Computed values

* elementary step cyclo[CCHCHCHCH]* ⟶ CHCHCHCCH* on the Si-terminated (111) facet of NiSi2: harmonic transition-state theory on RPBE//rev-vdW-DF2 log10 of the forward rate constant in s⁻¹ at 200 °C -7.4, log10 of the forward rate constant in s⁻¹ at 300 °C -3.7, log10 of the forward rate constant in s⁻¹ at 400 °C -1.2, base-10 logarithm of the reverse reaction rate constant in s⁻¹ at 300 °C 3.4
* gas-phase dissociative ionization e⁻ + AlF3(PMe3) → AlF3⁺ + PMe3 + 2 e⁻: ωB97M-V//ωB97X-D3(BJ) (remark: not checked against measurements) thermodynamic energy threshold E_thr at 0 K 15.64 eV
* amorphous InGaZnO4 of low density (5.53 g/cm³), In atom (bonded to 6 O; 3.83 Å from the defect) at interstitial H (charge -1; as a hydroxyl; nearest metals In at 2.5 Å, Ga at 2.6 Å, In at 2.8 Å, In at 2.8 Å and Zn at 2.9 Å): r2SCAN (remark: not checked against measurements; a learned potential made the glass; it may ionize in a larger cell; metals trap two of the electrons, and in HSE06 such forms are almost never as stable as charge +1; without the cell's charged background, about 0.2 eV higher per unit of positive charge; with the core hole its sign may differ) ΔEB(In 1s, initial state) with respect to the pristine-film In average 0.07 eV, In 1s BE shift (initial state only, same atom, defective minus pristine) 0.10 eV
* 10-cation-layer free-standing (110) slab of NaCl-type MgO (Fm-3m), 2×2 cell, with 1 × (O replaced by 2 Cl) on each face per 50 Å² cell: r2SCAN+rVV10 (remark: not checked against measurements) layer-averaged bond length for cation layer 1 (layer 1 outermost, both faces averaged) 2.108 Å, layer-averaged bond length for cation layer 2 (layer 1 outermost, both faces averaged) 2.054 Å, layer-averaged bond length for cation layer 3 (layer 1 outermost, both faces averaged) 2.090 Å, layer-averaged bond length for cation layer 4 (layer 1 outermost, both faces averaged) 2.093 Å, layer-averaged bond length for cation layer 5 (layer 1 outermost, both faces averaged) 2.093 Å
* amorphous gallium-zinc oxide (1:2 Ga:Zn), Ga atom (bonded to 4 O; 3.04 Å from the defect) at an O vacancy holding two H (charge +2; as one H on metal and a hydroxyl; the missing O was bonded to 2 Ga and 1 Zn; nearest metals Ga at 1.8 Å, Ga at 1.9 Å, Zn at 2.3 Å, Zn at 2.7 Å and Zn at 3.6 Å): r2SCAN (remark: such values missed their lab check; a learned potential made the glass) ⁷¹Ga QCC (C_Q) 11.6 MHz, η (EFG) 0.76
* single Ca atom on free-standing graphene with a C monovacancy: r2SCAN+rVV10 (remark: this method missed its lab check) adsorption energy at the most stable site, relative to the isolated atom (positive = bound) 3.66 eV, ETS − E_free atom for penetration through the sheet 2.28 eV, energy at the most stable site relative to bulk Ca -1.42 eV, energy at the through-sheet saddle point with respect to bulk calcium 4.52 eV, relative energy of the deepest site (zero: adatom on pristine sheet) -2.47 eV, energy difference between the penetration transition state and an adatom on the pristine sheet, positive if the transition state is higher 3.48 eV
* HCl on Si(111) terminated by one OH group per surface Si atom, non-dissociative adsorption, θ = 0.87 nm⁻²: ωB97M-V//r2SCAN+rVV10 (remark: not checked against measurements; partly dissociated, with a bond stretched by over 18%; an idealized termination) ΔE_ads (negative means binding) -0.38 eV
* α-SiO2(0001) (quartz) bearing 9.7 geminal Si-OH groups per nm², ordered monolayer of the silanetriol C2H8O3Si (O-H* + R-Si(OH)3 → O-Si(OH)2R* + H2O, R = ethyl): rev-vdW-DF2 (remark: not checked against measurements; the silanes aren't cross-linked; a small difference, which magnifies errors) differential reaction energy per molecule from 3.25 to 4.87 molecules/nm² (negative = favorable) -0.4 eV
* a-Al2O3 (7.2 OH/nm²), reaction O-H* + WF6 → O-WF5* + HF at a full inhibitor layer of acetic acid (bound by AcOH + OH* → C2H3O2* + H2O; 5.4 per nm²), 1.11 nm² supercell, gas pressure 10 Pa: transition-state theory on optB88-vdW//r2SCAN+rVV10 (remark: not checked against measurements; an unconfirmed saddle; one patch of a glass that a learned potential made; the reference layer relaxed to a lower form; the slab has a lower form; with estimated vibrations) log10 of the net rate per site in s⁻¹ at 250 °C, for this reaction in the absence of competing ones -21.1, log10 of the net rate per site in s⁻¹ at 400 °C, for this reaction in the absence of competing ones -16.6, log10 of the net rate per site in s⁻¹ at 550 °C, for this reaction in the absence of competing ones -13.7
* initially bare Ag(111), after adsorbing 4.6 I per nm², removal of one surface atom as AgI(g), 0.86 nm² cell: RPBE//r2SCAN+rVV10 (remark: not checked against measurements; an upper bound) ΔE_rem (minimum over sites found, any ligands supplied by the surface) 1.78 eV
* 4H-SiC/SiO2 heterostructure formed on the polar faces (model no. 4), O atom (bonded to 2 Si at 1.64 to 1.65 Å with an angle of 130°; 2.8 Å from the defect's centre; 0.8 Å into the amorphous SiO2 from the interface at the Si face (0001) of 4H-SiC) at a C dangling bond (backed by three C, a C on a Si site of the top layer) with added OH (charge 0; 0.2 Å into the amorphous SiO2 from the interface at the Si face (0001) of 4H-SiC) in a stack: HSE06 ΔSCF (remark: atoms' shifts narrowly missed their lab check; one small model of the interface) EB(O 1s, with defect) − EB(O 1s, same atom without defect) 0.14 eV
* Pb-doped, O-deficient tetragonal Hf0.5Zr0.5O2 (P42/nmc) with Pb on 3.12% of cation sites and compensating vacancies on 1.56% of O sites, 0 GPa, Zr16Hf15PbO63 quasirandom supercell, single configuration: LDA (remark: not checked against measurements; the cell is held, and may deform if free) average high-frequency dielectric constant ε∞ 5.48
* the reaction (EtCp)* → cyclo[C(CHCH3)CHCHCHCH]* + H* on Rh(211): rev-vdW-DF2 (remark: this method missed its lab check) activation energy from the adsorbed reactant 0.36 eV
* amorphous In-Ga-Zn-O (In:Ga:Zn = 1:4:1), O atom (bonded to 3 Ga; 2.50 Å from the defect) at an O vacancy holding one H (charge -1; as H on metal; the missing O was bonded to 1 In and 2 Ga; nearest metals Ga at 1.7 Å, In at 1.8 Å, Ga at 2.3 Å, Ga at 3.2 Å and Ga at 3.3 Å): HSE06 on r2SCAN geometries (remark: such values missed their lab check; a learned potential made the glass; metals trap two of the electrons, and in HSE06 such forms are almost never as stable as charge +1) C_Q (e²qQ/h) of ¹⁷O 6.07 MHz
* gaseous ZnC10H15 in the saturated vapor over solid Zn2(C5Me5)2, P-1 molecular crystal with 2 formula units in the primitive unit cell: PBE0-D4//rev-vdW-DF2 (remark: the same calculation in rev-vdW-DF2 missed its lab check on differences between like compounds; melting and decomposition are ignored; this method overstates metal-organics' vapor pressures, on average over tenfold; a very soft mode may overstate the entropy and pressure) mole fraction at the temperature giving a vapor pressure of 1 Torr 5.2e-15
* sinoite (Si2N2O), O_N center, charge 0, spin 1/2, about C1 symmetry, nucleus: N with 3 Si at 1.71 to 1.75 Å, 1.75 Å from the atom with the most spin, mean of 2 alike: PBEsol on HSE06 geometries (remark: this charge is never the stable one) ¹⁴N Fermi contact hyperfine constant 23.8 MHz, ¹⁴N anisotropic hyperfine constant b (A∥ = a + 2b) 2.86 MHz, quadrupolar coupling constant CQ for nitrogen-14 -2.00 MHz, atomic spin population (Voronoi partitioning) 0.061 electrons
* amorphous indium-gallium oxide (1:2 In:Ga), O atom (bonded to 2 In and 2 Ga at 1.96 to 2.26 Å), pristine structure from quench run 1: HSE06 on r2SCAN geometries (remark: such values missed their lab check; a learned potential made the glass) C_Q (e²qQ/h) of ¹⁷O 1.16 MHz
* initially clean (110) surface of RuO2 after 3.4 O per nm² have each been replaced by 2 Cl, lateral cell area of 1.18 nm²: r2SCAN+rVV10 (remark: its electronic state is in doubt) mean net atomic charge (Bader) before modification, surface Ru that gains 1 added Cl neighbors 1.85 e, final-state mean Bader charge of surface ruthenium bonded to 1 added Cl 1.82 e, initial mean bond distance to back-bonded O neighbors, intact bonds, for surface Ru that takes up 1 added Cl 1.964 Å, average length of the unbroken Ru–O back bonds after surface modification, for surface Ru atoms with 1 added Cl attached 1.968 Å
* Ni adatom on free-standing 1L 1H-WS2 with a WS6 nanopore (one W and all six S bonded to it absent), adsorption configuration, supercell of 74 atoms excluding the adatom: HSE06+rVV10 on r2SCAN+rVV10 geometries HOMO energy relative to the vacuum level on the atom's side -5.94 eV, lowest unoccupied molecular orbital (LUMO) energy with respect to the vacuum on the atom's side of the sheet -5.36 eV
* Al-doped HfO2/SiO2 gate stack on Si(001), model's 15 Hf atoms bonded to six O in the amorphous HfO2 in a stack: PBEsol on HSE06 geometries (remark: atoms' shifts narrowly missed their lab check; one small model of the interface; the frozen core made Hf's shifts 21% too large in test molecules) site-averaged Hf 4f XPS binding energy shift from the mean peak position inside the amorphous HfO2 (initial-state approximation) -0.04 eV, minimum initial-state Hf 4f core-level shift relative to the mean line inside the amorphous HfO2 -0.50 eV, highest initial-state contribution to the hafnium 4f binding-energy shift relative to the mean line inside the a-HfO2 0.31 eV
* reaction CuCl* + BH2* → Cu* + BH2Cl* on Cu(111): optB88-vdW//rev-vdW-DF2 (remark: the same calculation in rev-vdW-DF2 missed its lab check; the saddle is only one stage's, and another may be higher; DFT didn't follow the whole path) Ea relative to separately adsorbed reactants 0.10 eV
* Cl solute at the (10-12)[1-210] STGB in hcp Ru, substitutional at Ru site, 1.46 solute atoms/nm²: r2SCAN + Landauer transport (remark: this method missed its lab check on pure metals' clean boundaries; may not be converged) impurity-induced excess boundary resistance (resistance × area) 0.051 fΩ m², RA product 0.595 fΩ m², R̄ 50.9 %, areal Landauer conductance 0.8553 ×10¹⁵ S/m²
* β-Si3N4(0001) with 6.0 NH2/nm² and 6.0 NH/nm², band of the Si-N stretch of NH2 bonded to Si (mixed with the bend of NH bonded to two Si; motion of the slab's own bonds; one mode per cell) at the reacting site after the step N-H* + SiMe2(NMe2)2 → N-SiMe2(NMe2)* + HNMe2, lateral cell size 1.5 nm²: r2SCAN+rVV10 (remark: not checked against measurements; the product may have lower forms) IIR per cell (E ⊥ surface) 24 km/mol
* aqueous conversion of [VO(H2O2)(O2)2]⁻ (roughly pentagonal pyramidal, singlet, ligand bound by 4 O and 1 OH, protonated at O and coordinated O) to [VO(HO2)2(O2)]⁻ (pentagonal pyramidal, singlet, ligand bound by 4 O and 1 OH, protonated at O and coordinated O), balanced by liquid water; ligand, in any protonation state: peroxide: PBE0-D3(BJ)/SMD//B3LYP-D4 with no outer waters (remark: not checked against measurements) standard Gibbs energy change at 25 °C -3.8 kJ mol⁻¹